Computed values

LDA predicts that Mg2Hf2Pt3 in #160 has an electronic density of states near the Fermi level (within about 0.4 eV) of 0.419 states/eV per atom. rVV10 predicts that ordered RhAs0.5Sb0.5 in #14 has an electronic density of states near the Fermi level (within about 0.4 eV) of 0.529 states/eV per atom. HSE06 gives Ta substituting for V (site 3 of 4) in V2Nb2C3Si in P3m1 (25% Ta) an electronic density of states near the Fermi level (within about 0.4 eV) of 0.361 states/eV per atom. r²SCAN predicts that a platinum substitutional on gold in AuCu2In in #119 (site fraction 1/9) has an electronic density of states near the Fermi level (within about 0.4 eV) of 0.294 states/eV per atom. PBEsol gives a neutral platinum vacancy (site 2 of 4) in Hf2TaPt9 in #123 (periodic cell with 24 atoms) an electronic density of states near the Fermi level (within about 0.4 eV) of 0.602 states/eV per atom. r²SCAN predicts that a phosphorus substitutional on oxygen in rutile VO2 in #136 (site fraction 1/16) has an electronic density of states near the Fermi level (within about 0.4 eV) of 0.290 states/eV per atom, a near-E_F spin polarization of 94.26 %, a total spin moment m_s of the cell of 7 Bohr magnetons and a largest atomic spin magnetic moment of 1.102 Bohr magnetons. PBEsol gives a nitrogen substitutional on oxygen (site 3 of 11) in Magnéli phase Ti6O11 (site fraction 1/22) an electronic density of states near the Fermi level (within about 0.4 eV) of 0.487 states/eV per atom, a near-E_F spin polarization of 8.42 %, a total spin moment m_s of the cell of 0.794 Bohr magnetons and a largest atomic spin magnetic moment of 0.156 Bohr magnetons. LDA predicts that ordered Zr2Ni4Al0.5Ga0.5Sb in #12 has an electronic density of states near the Fermi level (within about 0.4 eV) of 0.563 states/eV per atom. TASK predicts that a neutral cobalt-on-ruthenium antisite defect (8-fold site) in Ru2CoNi2Al3 in #160 (periodic cell with 32 atoms) has an electronic density of states near the Fermi level (within about 0.4 eV) of 0.555 states/eV per atom, a near-E_F spin polarization of -48.61 %, a total spin moment m_s of the cell of 12.84 Bohr magnetons and a largest atomic spin magnetic moment of 2.278 Bohr magnetons. MS0 predicts that Ba2Au2SnAs in #187 (remark: doubtful) has an electronic density of states near the Fermi level (within about 0.4 eV) of 0.430 states/eV per atom. HSE06 predicts that a cadmium substitutional on palladium (8-fold site) in Mg3Pd4Al2 in #164 (site fraction 1/16) has an electronic density of states near the Fermi level (within about 0.4 eV) of 0.283 states/eV per atom. vdW-DF2 predicts that a bromine substitutional on sulfur in La3S4 in #220 (site fraction 1/16) (remark: doubtful: the average over energy may be far from the value at the Fermi level itself, and can even change the other way) has an electronic density of states near the Fermi level (within about 0.4 eV) of 0.742 states/eV per atom. r²SCAN gives a neutral rhodium vacancy in Nb7Rh in #166 (periodic cell with 32 atoms) an electronic density of states near the Fermi level (within about 0.4 eV) of 0.946 states/eV per atom. LDA gives Ti6C5O in #12 an electronic density of states near the Fermi level (within about 0.4 eV) of 0.282 states/eV per atom. LAK predicts that a neutral Co-on-Zr antisite in ZrCo5 in F-43m (24-atom cell) has an electronic density of states near the Fermi level (within about 0.4 eV) of 0.962 states/eV per atom, a near-E_F spin polarization of -60.09 %, a total spin moment m_s of the cell of 36.18 Bohr magnetons and a largest atomic spin magnetic moment of 2.110 Bohr magnetons. r2SCAN+SOC gives a two-dimensional (2D) nanosheet of NbMoS2Se2 an electronic density of states near the Fermi level (within about 0.4 eV) of 0.511 states/eV per atom. rVV10 gives the neutral carbon interstitial in MnTe2 in #63 (periodic cell with 24 atoms) an electronic density of states near the Fermi level (within about 0.4 eV) of 0.401 states/eV per atom, a total spin moment m_s of the cell of 0.082 Bohr magnetons, a largest atomic spin magnetic moment of 3.275 Bohr magnetons and a near-E_F spin polarization of -3.17 %. r²SCAN gives a zinc substitutional on palladium in CoPdNi2 in #187 (site fraction 1/9) an electronic density of states near the Fermi level (within about 0.4 eV) of 1.018 states/eV per atom, a near-E_F spin polarization of -68.75 % and a largest atomic spin magnetic moment of 2.090 Bohr magnetons. r²SCAN predicts that IrCo4Pt in C2 has an electronic density of states near the Fermi level (within about 0.4 eV) of 0.964 states/eV per atom, a near-E_F spin polarization of -56.91 % and a largest atomic spin magnetic moment of 1.985 Bohr magnetons. HSE06 predicts that a neutral yttrium vacancy (next to 2 Bi, 3 Ga and 10 Y) in Y10Ga3Bi3 in #189 (periodic cell with 32 atoms) has an electronic density of states near the Fermi level (within about 0.4 eV) of 0.593 states/eV per atom. PBEsol gives VPdNi6 in #123 an electronic density of states near the Fermi level (within about 0.4 eV) of 1.392 states/eV per atom, a near-E_F spin polarization of -1.24 % and a largest atomic spin magnetic moment of 0.016 Bohr magnetons. TASK gives a silicon substitutional on arsenic (next to 6 Hf) in ordered Hf0.5Ti0.5As0.5P0.5 in #187 (12.5% Si-doped) an electronic density of states near the Fermi level (within about 0.4 eV) of 0.342 states/eV per atom. r²SCAN gives Ti3Sb in I4/mmm an electronic density of states near the Fermi level (within about 0.4 eV) of 1.009 states/eV per atom, a near-E_F spin polarization of 9.90 % and a largest atomic spin magnetic moment of 0.780 Bohr magnetons. HSE06 gives Chevrel phase CaMo6S8 an electronic density of states near the Fermi level (within about 0.4 eV) of 0.385 states/eV per atom.